Computed values

transition-state theory on HSE06-D3(BJ)//r²SCAN+rVV10 predicts that the reaction O-H* + Ru(EtCp)2 → O-Ru(EtCp)* + EtCpH (Ru(EtCp)2 = bis(ethylcyclopentadienyl)ruthenium) at a full inhibitor layer of aniline (bound by aniline + OH* → C6H6N* + H2O; 2.7 per nm²) on amorphous MoO3, OH coverage 4.1 nm⁻² (native MoOx model) (1.46 nm² supercell, gas pressure 10 Pa) (remark: not checked against measurements; a higher saddle may lie on the way; a surface atom is drawn up, over an unknown barrier; no saddle was found; one patch of a glass that a learned potential made; the products lie above the transition state; with estimated vibrations) has a log10 of the site-normalised net rate (s⁻¹) at 150 °C, parallel reactions not considered of -21.5, a log10 of the site-normalised net rate (s⁻¹) at 250 °C, parallel reactions not considered of -16.5 and a log10 of the site-normalised net rate (s⁻¹) at 350 °C, parallel reactions not considered of -13.2.
transition-state theory on r²SCAN+rVV10 predicts that the reaction Hf(NMe2)4 → C8H23HfN4* + H* (by C-H scission; Hf(NMe2)4 = tetrakis(dimethylamido)hafnium) at a full inhibitor layer of acetic acid (bound by AcOH → C2H3O2* + ½ H2; 7.2 per nm²), less one molecule per cell, on clean (111) surface of platinum (1.67 nm² supercell, gas pressure 10 Pa) (remark: not checked against measurements; a product has no bond to the surface, and might desorb; assumes that the H is carried off; from a constrained structure, not a true saddle; with estimated vibrations) has a log10 of the site-normalised net rate (s⁻¹) at 150 °C, parallel reactions not considered of -7.6, a log10 of the site-normalised net rate (s⁻¹) at 250 °C, parallel reactions not considered of -7.3 and a log10 of the site-normalised net rate (s⁻¹) at 350 °C, parallel reactions not considered of -7.1.
transition-state theory on r²SCAN+rVV10 predicts that the reaction Ru(EtCp)2 → C14H17Ru* + H* (by C-H scission, on the surface's metal atoms; Ru(EtCp)2 = bis(ethylcyclopentadienyl)ruthenium) at a full inhibitor layer of (dimethylamino)trimethylsilane (bound by SiMe3(NMe2) → SiC3H9* + C2H6N*; 1.1 per nm²), less one molecule per cell, on (2×1) oxygen-covered Mo(110) surface (½ ML in threefold sites) (1.82 nm² supercell, gas pressure 10 Pa) (remark: not checked against measurements; assumes that the H is carried off; with estimated vibrations) has a log10 of the site-normalised net rate (s⁻¹) at 150 °C, parallel reactions not considered of 3.5, a log10 of the site-normalised net rate (s⁻¹) at 250 °C, parallel reactions not considered of 2.8 and a log10 of the site-normalised net rate (s⁻¹) at 350 °C, parallel reactions not considered of 2.2.
transition-state theory on r²SCAN+rVV10 predicts that the reaction HfCp(NMe2)3 → C11H22HfN3* + H* (by C-H scission; HfCp(NMe2)3 = (cyclopentadienyl)tris(dimethylamido)hafnium) at a full inhibitor layer of butanethiol (bound by BuSH → C4H9S* + ½ H2; 6.1 per nm²) on clean (110) surface of tungsten (1.48 nm² supercell, gas pressure 10 Pa) (remark: not checked against measurements; from a constrained structure, not a true saddle; the final products' energy is unknown; with estimated vibrations) has a log10 of the site-normalised net rate (s⁻¹) at 150 °C, parallel reactions not considered of -103.9, a log10 of the site-normalised net rate (s⁻¹) at 250 °C, parallel reactions not considered of -85.4 and a log10 of the site-normalised net rate (s⁻¹) at 350 °C, parallel reactions not considered of -72.8.
transition-state theory on r²SCAN+rVV10 predicts that the reaction [C6H6N]* + Hf(OiPr)4 → OiPr* + [C6H6N]Hf(OiPr)3 (Hf(OiPr)4 = tetraisopropoxohafnium) at a full inhibitor layer of aniline (bound by aniline + OH* → C6H6N* + H2O; 4.2 per nm²), less one molecule per cell, on amorphous HfO2 with 6.7 OH per nm² (1.19 nm² cell, gas at 10 Pa) (remark: not checked against measurements; crowded by its periodic images; from a constrained structure, not a true saddle; in the adsorbed product the ligand only bridges to the surface; one patch of a glass that a learned potential made; the separated products may be too high; with estimated vibrations) has a log10 of the site-normalised net rate (s⁻¹) at 150 °C, parallel reactions not considered of -1.6, a log10 of the site-normalised net rate (s⁻¹) at 250 °C, parallel reactions not considered of -2.6 and a log10 of the site-normalised net rate (s⁻¹) at 350 °C, parallel reactions not considered of -3.3.
transition-state theory on HSE06-D3(BJ)//r²SCAN+rVV10 gives the reaction O-H* + Al(iBu)3 → O-Al(iBu)2* + isobutane (Al(iBu)3 = triisobutylaluminium) at a full inhibitor layer of (dimethylamino)trimethylsilane (bound by SiMe3(NMe2) + H* → SiC3H9* + C2H7N; 2.8 per nm²) on a-SiO2 with a surface OH coverage of 4.1 per nm² (1.45 nm² supercell, gas pressure 10 Pa) (remark: not checked against measurements; one patch of a glass that a learned potential made; the slab has a lower form; with estimated vibrations) a log10 of the site-normalised net rate (s⁻¹) at 150 °C, parallel reactions not considered of -16.4, a log10 of the site-normalised net rate (s⁻¹) at 250 °C, parallel reactions not considered of -14.0 and a log10 of the site-normalised net rate (s⁻¹) at 350 °C, parallel reactions not considered of -12.4.
transition-state theory on optB88-vdW//r²SCAN+rVV10 gives the reaction Ru(dmpd)* + H2 → RuH(dmpd)* + H* (with that H on an atom that held the fragment) on O-Ru(dmpd)*-decorated amorphous Ta2O5 (4.7 OH per nm²), made by O-H* + Ru(dmpd)2 → O-Ru(dmpd)* + Hdmpd (1.27 nm² supercell, gas pressure 10 Pa) (remark: not checked against measurements; a lower path may exist; an unconfirmed saddle; one patch of a glass that a learned potential made; the adsorbed and transition states count from slightly different forms of the surface; the precursor's own reaction is doubtful; the product can fall back, so it assumes a further step that takes 1 s; the slab has a lower form; with estimated vibrations) a log10 of the site-normalised net rate (s⁻¹) at 150 °C, parallel reactions not considered of -20.4, a log10 of the site-normalised net rate (s⁻¹) at 250 °C, parallel reactions not considered of -18.5, a log10 of the site-normalised net rate (s⁻¹) at 350 °C, parallel reactions not considered of -17.1 and a log10 of the site-normalised net rate (s⁻¹) at 450 °C, parallel reactions not considered of -16.1.
transition-state theory on ωB97M-V//r²SCAN+rVV10 predicts that the reaction Si-H* + Ru(dmbd)(CO)3 → Si-Ru(CO)3(dmbd·H)* (Ru(dmbd)(CO)3 = tricarbonyl(2,3-dimethylbutadiene)ruthenium) on H-terminated 4H-SiC(0001) (one H per surface Si atom) (0.98 nm² supercell, gas pressure 10 Pa) (remark: r2SCAN+rVV10 missed its lab check on sticking probabilities; on the hexagonally stacked one of this polytype's two terraces; the product can fall back, so it assumes a further step that takes 1 s; with estimated vibrations) has a log10 of the site-normalised net rate (s⁻¹) at 150 °C, parallel reactions not considered of -26.2, a log10 of the site-normalised net rate (s⁻¹) at 250 °C, parallel reactions not considered of -23.7, a log10 of the site-normalised net rate (s⁻¹) at 350 °C, parallel reactions not considered of -22.0 and a log10 of the site-normalised net rate (s⁻¹) at 450 °C, parallel reactions not considered of -20.7.
transition-state theory on optB88-vdW//r²SCAN+rVV10 gives the reaction Ru(cymene)(chd) → Ru(cymene)* + chd* (Ru(cymene)(chd) = (1,3-cyclohexadiene)(p-cymene)ruthenium) at a full inhibitor layer of aniline (bound by aniline → C6H6N* + ½ H2; 4.5 per nm²) on clean TiN(100) surface (1.78 nm² supercell, gas pressure 10 Pa) (remark: not checked against measurements; a surface atom is drawn up, over an unknown barrier; from a constrained structure, not a true saddle; the final products' energy is unknown; with estimated vibrations) a log10 of the site-normalised net rate (s⁻¹) at 150 °C, parallel reactions not considered of -64.9, a log10 of the site-normalised net rate (s⁻¹) at 250 °C, parallel reactions not considered of -53.0 and a log10 of the site-normalised net rate (s⁻¹) at 350 °C, parallel reactions not considered of -44.8.
transition-state theory on rev-vdW-DF2//r²SCAN+rVV10 gives the reaction [C2H3O2]* + CoCp2 → C5H5* + [C2H3O2]Co(C5H5)* (CoCp2 = bis(cyclopentadienyl)cobalt) at a full inhibitor layer of acetic acid (bound by AcOH → C2H3O2* + ½ H2; 7.6 per nm²) on clean (0001) surface of ruthenium (1.57 nm² supercell, gas pressure 10 Pa) (remark: not checked against measurements; from a constrained structure, not a true saddle; the final products' energy is unknown; with estimated vibrations) a log10 of the site-normalised net rate (s⁻¹) at 150 °C, parallel reactions not considered of -62.8, a log10 of the site-normalised net rate (s⁻¹) at 250 °C, parallel reactions not considered of -51.0 and a log10 of the site-normalised net rate (s⁻¹) at 350 °C, parallel reactions not considered of -42.9.
transition-state theory on r²SCAN+rVV10 gives the reaction HfCp2Me2 → Hf(C5H5)2Me* + Me* (HfCp2Me2 = bis(cyclopentadienyl)dimethylhafnium) at a full inhibitor layer of butanethiol (bound by BuSH → C4H9S* + ½ H2; 6.1 per nm²), less one molecule per cell, on clean (111) surface of copper (1.48 nm² supercell, gas pressure 10 Pa) (remark: not checked against measurements; from a constrained structure, not a true saddle; the final products' energy is unknown; with estimated vibrations) a log10 of the site-normalised net rate (s⁻¹) at 150 °C, parallel reactions not considered of -40.5, a log10 of the site-normalised net rate (s⁻¹) at 250 °C, parallel reactions not considered of -33.1 and a log10 of the site-normalised net rate (s⁻¹) at 350 °C, parallel reactions not considered of -28.1.
transition-state theory on rev-vdW-DF2//r²SCAN+rVV10 gives the reaction [C4H9S]* + MoO2Cl2 → Cl* + [C4H9S]MoO2Cl at a full inhibitor layer of butanethiol (bound by BuSH + NH2* → C4H9S* + NH3; 3.4 per nm²), less one molecule per cell, on silicon (100)-(2×1) surface in which every dimer carries one NH2 group and one hydrogen atom (NH2 always on the same side of the row) (1.18 nm² supercell, gas pressure 10 Pa) (remark: not checked against measurements; with estimated vibrations) a log10 of the site-normalised net rate (s⁻¹) at 250 °C, parallel reactions not considered of -3.6, a log10 of the site-normalised net rate (s⁻¹) at 400 °C, parallel reactions not considered of -3.2 and a log10 of the site-normalised net rate (s⁻¹) at 550 °C, parallel reactions not considered of -2.9.
transition-state theory on rev-vdW-DF2//r²SCAN+rVV10 predicts that the reaction Hf(OiPr)4 → Hf(OiPr)3* + OiPr* (Hf(OiPr)4 = tetraisopropoxohafnium) on pristine cubic TaN(100), distorted (1.54 nm² supercell, gas pressure 10 Pa) (remark: this method missed its lab check on sticking probabilities; a structure isn't fully relaxed; its electronic state is in doubt; the ideal slab's distortion is peculiar to this cell; the product can fall back, so it assumes a further step that takes 1 s; with estimated vibrations) has a log10 of the site-normalised net rate (s⁻¹) at 150 °C, parallel reactions not considered of -10.0, a log10 of the site-normalised net rate (s⁻¹) at 250 °C, parallel reactions not considered of -8.2, a log10 of the site-normalised net rate (s⁻¹) at 350 °C, parallel reactions not considered of -7.0 and a log10 of the site-normalised net rate (s⁻¹) at 450 °C, parallel reactions not considered of -6.1.
transition-state theory on optB88-vdW//r²SCAN+rVV10 gives the reaction Ru(C5H5)* + H2 → RuH* + CpH on amorphous TiO2 with 4.1 OH per nm², carrying the product of O-H* + RuCp2 → O-Ru(C5H5)* + CpH (1.46 nm² cell, gas at 10 Pa) (remark: not checked against measurements; a higher saddle may lie on the way; a structure isn't fully relaxed; includes a rearrangement of the surface; one patch of a glass that a learned potential made; the adsorbed and transition states count from slightly different forms of the surface; the reference surface relaxed to a lower form; with estimated vibrations) a log10 of the site-normalised net rate (s⁻¹) at 150 °C, parallel reactions not considered of -27.8, a log10 of the site-normalised net rate (s⁻¹) at 250 °C, parallel reactions not considered of -21.2, a log10 of the site-normalised net rate (s⁻¹) at 350 °C, parallel reactions not considered of -16.7 and a log10 of the site-normalised net rate (s⁻¹) at 450 °C, parallel reactions not considered of -13.5.
transition-state theory on HSE06-D3(BJ)//r²SCAN+rVV10 gives the reaction [C6H6N]* + HfCl4 → Cl* + [C6H6N]HfCl3 at a full inhibitor layer of aniline (bound by aniline + OH* → C6H6N* + H2O; 3.3 per nm²) on OH-terminated hexagonal La2O3(0001) at a coverage of 10.0 OH nm⁻² (1.20 nm² supercell, gas pressure 10 Pa) (remark: not checked against measurements; from a constrained structure, not a true saddle; in the adsorbed product the ligand only bridges to the surface; other bonds change too; the constraint may raise the top; the products lie above the transition state; the slab has a lower form; the surface has many forms, and lower ones may exist; with estimated vibrations) a log10 of the site-normalised net rate (s⁻¹) at 150 °C, parallel reactions not considered of 2.8, a log10 of the site-normalised net rate (s⁻¹) at 250 °C, parallel reactions not considered of 2.8 and a log10 of the site-normalised net rate (s⁻¹) at 350 °C, parallel reactions not considered of 2.2.
transition-state theory on rev-vdW-DF2//r²SCAN+rVV10 predicts that the reaction [C6H5N]H* + MoO2(acac)2 → [C6H5N]MoO2(acac)* + Hacac (MoO2(acac)2 = bis(acetylacetonato)dioxomolybdenum) at a full inhibitor layer of aniline (bound by aniline + OH* → C6H6N* + H2O; 4.5 per nm²), less one molecule per cell, on a-Al2O3 with a surface OH coverage of 7.2 per nm² (1.11 nm² supercell, gas pressure 10 Pa) (remark: not checked against measurements; crowded by its periodic images; one patch of a glass that a learned potential made; the slab has a lower form; with estimated vibrations) has a log10 of the site-normalised net rate (s⁻¹) at 150 °C, parallel reactions not considered of -15.6, a log10 of the site-normalised net rate (s⁻¹) at 250 °C, parallel reactions not considered of -13.5 and a log10 of the site-normalised net rate (s⁻¹) at 350 °C, parallel reactions not considered of -12.0.
transition-state theory on HSE06-D3(BJ)//r²SCAN+rVV10 predicts that the reaction Ru(acac)2* + H2 → RuH(acac)* + Hacac on AlN(0001), with NH2 on three in four of the top Al atoms and NH3 on the rest, carrying the product of N-H* + Ru(acac)3 → N-Ru(acac)2* + Hacac (1.00 nm² supercell, gas pressure 10 Pa) (remark: not checked against measurements; a lower path may exist; the polar slab has an unscreened field; the precursor's own reaction is doubtful) has a log10 of the site-normalised net rate (s⁻¹) at 150 °C, parallel reactions not considered of -9.2, a log10 of the site-normalised net rate (s⁻¹) at 250 °C, parallel reactions not considered of -7.0, a log10 of the site-normalised net rate (s⁻¹) at 350 °C, parallel reactions not considered of -5.5 and a log10 of the site-normalised net rate (s⁻¹) at 450 °C, parallel reactions not considered of -4.5.
transition-state theory on optB88-vdW//r²SCAN+rVV10 gives the reaction [C4H9S]* + MoO2Cl2 → Cl* + [C4H9S]MoO2Cl at a full inhibitor layer of butanethiol (bound by BuSH → C4H9S* + ½ H2; 5.7 per nm²) on clean (111) surface of iridium (1.59 nm² supercell, gas pressure 10 Pa) (remark: not checked against measurements; from a constrained structure, not a true saddle; the top may be a constrained point on the way into the layer; with estimated vibrations) a log10 of the site-normalised net rate (s⁻¹) at 250 °C, parallel reactions not considered of -19.7, a log10 of the site-normalised net rate (s⁻¹) at 400 °C, parallel reactions not considered of -15.4 and a log10 of the site-normalised net rate (s⁻¹) at 550 °C, parallel reactions not considered of -12.6.
transition-state theory on rev-vdW-DF2//r²SCAN+rVV10 gives the reaction Ru(EtCp)2 → Ru(EtCp)* + EtCp* (Ru(EtCp)2 = bis(ethylcyclopentadienyl)ruthenium) at a full inhibitor layer of aniline (bound by aniline → C6H6N* + H*; 2.7 per nm²), less one molecule per cell, on NiSi(010) (bare, space group Pnma, shortest axis b) (1.13 nm² supercell, gas pressure 10 Pa) (remark: not checked against measurements; crowded by its periodic images; from a constrained structure, not a true saddle; the slab has a lower form; with estimated vibrations) a log10 of the site-normalised net rate (s⁻¹) at 150 °C, parallel reactions not considered of -4.5, a log10 of the site-normalised net rate (s⁻¹) at 250 °C, parallel reactions not considered of -3.9 and a log10 of the site-normalised net rate (s⁻¹) at 350 °C, parallel reactions not considered of -3.6.
transition-state theory on optB88-vdW//r²SCAN+rVV10 gives the reaction HfCpCl3 → Hf(C5H5)Cl2* + Cl* (HfCpCl3 = trichloro(cyclopentadienyl)hafnium) on OH-terminated disordered RuO2 layer on Ru(0001) at 3.8 OH/nm², modelling native ruthenium oxide (1.57 nm² supercell, gas pressure 10 Pa) (remark: r2SCAN+rVV10 missed its lab check on sticking probabilities; a structure isn't fully relaxed; an unconfirmed saddle; includes a change of the surface's moments; its electronic state is in doubt; one patch of a glass that a learned potential made; the product can fall back, so it assumes a further step that takes 1 s; with estimated vibrations) a log10 of the site-normalised net rate (s⁻¹) at 150 °C, parallel reactions not considered of 2.8, a log10 of the site-normalised net rate (s⁻¹) at 250 °C, parallel reactions not considered of 2.2, a log10 of the site-normalised net rate (s⁻¹) at 350 °C, parallel reactions not considered of 1.2 and a log10 of the site-normalised net rate (s⁻¹) at 450 °C, parallel reactions not considered of -1.0.
transition-state theory on ωB97M-V//r²SCAN+rVV10 predicts that the reaction O-H* + Ru(PhEt)(Et-chd) → O-Ru(Et-chd)(PhEt·H)* (Ru(PhEt)(Et-chd) = (1-ethyl-1,4-cyclohexadiene)(ethylbenzene)ruthenium) on a-Si2N2O with mixed termination (1.7 NH2 + 3.4 OH + 3.4 NH per nm²) (1.18 nm² supercell, gas pressure 10 Pa) (remark: r2SCAN+rVV10 missed its lab check on sticking probabilities; a higher saddle may lie on the way; a lower path may exist; an unconfirmed saddle; crowded by its periodic images; from a constrained structure, not a true saddle; its edge-sharing tetrahedra may be unusually reactive; one patch of a glass that a learned potential made; the product can fall back, so it assumes a further step that takes 1 s; the slab has a lower form; with estimated vibrations) has a log10 of the site-normalised net rate (s⁻¹) at 150 °C, parallel reactions not considered of -17.0, a log10 of the site-normalised net rate (s⁻¹) at 250 °C, parallel reactions not considered of -16.9, a log10 of the site-normalised net rate (s⁻¹) at 350 °C, parallel reactions not considered of -16.8 and a log10 of the site-normalised net rate (s⁻¹) at 450 °C, parallel reactions not considered of -16.7.
transition-state theory on optB88-vdW//r²SCAN+rVV10 predicts that the reaction Ru(EtCp)* + H2 → RuH* + EtCpH on Cu2O(100) with 5.6 bridging OH per nm² (a model of copper's native oxide), carrying the product of O-H* + Ru(EtCp)(dmpd) → O-Ru(EtCp)* + Hdmpd (1.43 nm² supercell, gas pressure 10 Pa) (remark: not checked against measurements; a spin crossing wasn't calculated; the precursor's own reaction is doubtful; the product can fall back, so it assumes a further step that takes 1 s) has a log10 of the site-normalised net rate (s⁻¹) at 150 °C, parallel reactions not considered of -12.6, a log10 of the site-normalised net rate (s⁻¹) at 250 °C, parallel reactions not considered of -12.2, a log10 of the site-normalised net rate (s⁻¹) at 350 °C, parallel reactions not considered of -12.0 and a log10 of the site-normalised net rate (s⁻¹) at 450 °C, parallel reactions not considered of -10.2.
transition-state theory on optB88-vdW//r²SCAN+rVV10 predicts that the reaction MoH(C5H5)2* + H2 → MoH2(C5H5)2* + H* (with that H on an atom that held the fragment, and then MoC10H12 leaves to the gas) on β-Si3N4(0001) with 6.0 OH and 6.0 NH per nm², carrying the product of O-H* + MoCp2H2 → O-MoH(C5H5)2* + H2 (1.50 nm² cell, gas at 10 Pa) (remark: not checked against measurements; an upper limit; the slab has a lower form) has a log10 of the site-normalised net rate (s⁻¹) at 150 °C, parallel reactions not considered of -13.0, a log10 of the site-normalised net rate (s⁻¹) at 250 °C, parallel reactions not considered of -9.9, a log10 of the site-normalised net rate (s⁻¹) at 350 °C, parallel reactions not considered of -7.8 and a log10 of the site-normalised net rate (s⁻¹) at 450 °C, parallel reactions not considered of -6.3.
transition-state theory on rev-vdW-DF2//r²SCAN+rVV10 predicts that the reaction O-H* + HfCp(NMe2)3 → O-Hf(C5H5)(NMe2)2* + HNMe2 (HfCp(NMe2)3 = (cyclopentadienyl)tris(dimethylamido)hafnium) on hydroxylated rutile SnO2(110), with 4.7 terminal OH and 4.7 bridging OH per nm² (1.29 nm² cell, gas at 10 Pa) (remark: this method missed its lab check on sticking probabilities; an electron probably moves on adsorption; an upper limit; no saddle was found; sensitive to the slab's thickness) has a log10 of the site-normalised net rate (s⁻¹) at 150 °C, parallel reactions not considered of 4.1, a log10 of the site-normalised net rate (s⁻¹) at 250 °C, parallel reactions not considered of 4.1, a log10 of the site-normalised net rate (s⁻¹) at 350 °C, parallel reactions not considered of 3.9 and a log10 of the site-normalised net rate (s⁻¹) at 450 °C, parallel reactions not considered of 3.2.
transition-state theory on optB88-vdW//r²SCAN+rVV10 gives the reaction Hf(NMe2)4 → C8H23HfN4* + H* (by C-H scission; Hf(NMe2)4 = tetrakis(dimethylamido)hafnium) at a full inhibitor layer of acetylacetone (enol) (bound by Hacac → C5H7O2* + H*; 2.6 per nm²) on bare C54-TiSi2(001) (1.57 nm² cell, gas at 10 Pa) (remark: not checked against measurements; assumes that the H is carried off; other bonds change too; the slab has a lower form; with estimated vibrations) a log10 of the site-normalised net rate (s⁻¹) at 150 °C, parallel reactions not considered of -17.0, a log10 of the site-normalised net rate (s⁻¹) at 250 °C, parallel reactions not considered of -15.1 and a log10 of the site-normalised net rate (s⁻¹) at 350 °C, parallel reactions not considered of -13.8.